First-principles data

Formula	Symmetry	observed	Method	Result
Li2Be4Al2B3	I4/mmm	-	DFT (PBEsol)	theoretical density 2.06 g cm⁻³; electronic DOS g(EF) 0.20 per eV per atom
InPS4	I-4	density 3.177 g/cm³ (tetragonal, calculated from X-ray cell)	r2SCAN meta-GGA	theoretical density 3.04 g cm⁻³; ΔE vs. competing phases -7 meV atom⁻¹; E_coh 3.43 eV atom⁻¹
Na4Li3Mo3O12Cl	P-43n	-	r2SCAN meta-GGA	theoretical density 2.58 g cm⁻³; ΔE vs. competing phases 28 meV atom⁻¹; E_coh 4.90 eV atom⁻¹
RbGeIO6	P312	-	r2SCAN meta-GGA	theoretical density 4.48 g cm⁻³; ΔE vs. competing phases 19 meV atom⁻¹; E_coh 3.70 eV atom⁻¹
SrAu3Ge	P4mm	-	r2SCAN meta-GGA	theoretical density 11.26 g cm⁻³; ΔE vs. competing phases 23 meV atom⁻¹; E_coh 3.72 eV atom⁻¹; electronic DOS g(EF) 0.39 per eV per atom
YNiGa2	Cmcm	-	r2SCAN meta-GGA	theoretical density 6.69 g cm⁻³; ΔE vs. competing phases 18 meV atom⁻¹; E_coh 4.30 eV atom⁻¹; electronic DOS g(EF) 0.55 per eV per atom
K2TiS2F2	C2/m	-	r2SCAN+rVV10	theoretical density 2.79 g cm⁻³; ΔE vs. competing phases -12 meV atom⁻¹; E_coh 4.56 eV atom⁻¹
Cd4B6O13	I-43m	-	r2SCAN meta-GGA	theoretical density 5.04 g cm⁻³; ΔE vs. competing phases 24 meV atom⁻¹; E_coh 5.56 eV atom⁻¹